Computed values

Na₄Lu₄Se₅S₃ (No. 8) was studied in HSE06, where its energy of mixing from NaLuSe2 and NaLuS2 in the R-3m structure equals 8.784 meV/atom.